Calculated properties

r2SCAN+rVV10 predicts that CaI2 (P-3m1) (window: 50 400) has a Raman shift of the strongest line from 50 to 400 cm⁻¹ of 97 cm-1, a Raman efficiency of the most intense line between 50 and 400 cm⁻¹ of 357.7 10⁻⁹ per cm and steradian, a total Raman scattering efficiency in the 50–400 cm⁻¹ range (excluding LO modes) of 370.8 10⁻⁹ per cm and steradian, an integrated intensity of the strongest Raman peak between 50 and 400 cm⁻¹ relative to the total above 50 cm⁻¹ (LO modes excluded) of 96 % and an ω_max(Γ) without LO-TO splitting of 208 cm-1.